Computed values

[hybrid DFT (HSE06)] Sc12TiAl3 (P4/mmm), neutral Al self-interstitial, relative to the pure elements, supercell of 32 atoms (remark: doubtful: it includes the strain energy of another functional's geometry): E_f = 0.96 eV
[PBEsol+DMFT] FeNiSe4 (C2/m), sheet, 2 layers: largest long-lived d-shell local moment in the paramagnetic state = 1.310 μ_B, max. d-shell μ_inst = 2.016 μ_B, quasiparticle mass renormalization = 2.414
[DFT (PBEsol)] TiTa (Cmmm): formation energy = 0.08 eV per atom
[DFT (r2SCAN)] HfPd2Cu(100) surface (I4/mmm), film 3.9 angstroms in thickness (remark: doubtful): mean density of states in a window of roughly ±0.2 eV centred on E_F = 0.937 states/eV per atom
[DFT (PBEsol)] U2AsN2(11-20) surface (P-3m1), film 3.8 angstroms in thickness: average nearest-neighbour interatomic distance = 2.239 Å, z_max − z_min of the slab's atomic positions = 2.066 Å, minimum interatomic distance = 2.093 Å
[PET-OMat-S (machine-learned potential)] Fe2PtNi4(010) surface (Cm), film 5.1 angstroms in thickness: γ_surf = 2.24 J m⁻²
[DFT (PBEsol)] CsMnF4 (P4/n), Cd incorporated on the Mn sublattice, 1 of 4 replaced: net μ_spin per cell = 11 μ_B, highest spin moment of any atom = 3.163 μ_B
[r2SCAN+rVV10] Ru2Ni3Al5(100) surface (Cmmm), film 6.1 angstroms in thickness: work function = 4.90 eV
[r2SCAN+D3(BJ)-ATM] KRuO3(010) surface (P21/c), film 8.2 angstroms in thickness: magnetization M = 0.20 Bohr magnetons per atom
[DFT (r2SCAN)] BiGaSe3 (P-1), neutral missing Ga atom, relative to the pure elements, supercell of 30 atoms (remark: doubtful: it includes the strain energy of another functional's geometry): E_f = 3.12 eV
[DFT (r2SCAN)] Sc2Ir3Sn2 (R3m), neutral Sn-on-Ir antisite defect (site 2 of 3), relative to the pure elements, supercell of 28 atoms: E_f = 2.89 eV
[DFT-LDA] Ta2Ni3Al (P63/mmc) (remark: doubtful: it includes the strain energy of another functional's geometry): formation energy = -0.39 eV per atom